First-principles data

compound & system & method & remark & result \\
\hline
CH3NC(CH3)NCH_ads on copper (111) & - & r2SCAN+rVV10//rev-vdW-DF2 & the same calculation in rev-vdW-DF2 missed its lab check & formation energy E_f with respect to gaseous CH4, NH3 and H2 5.68 eV \\
amorphous-phase InGaZnO4 & Zn atom (bonded to 5 O; 2.90 Å from the defect) at interstitial H (charge +1; as a hydroxyl; nearest metals Zn at 2.3 Å, Zn at 2.6 Å, Zn at 2.6 Å, Zn at 2.7 Å and Ga at 2.8 Å) & HSE06 on r2SCAN geometries & such values missed their lab check; a learned potential made the glass; the sign means little, as η is near 1 & ⁶⁷Zn NQCC (C_Q) -17.3 MHz \\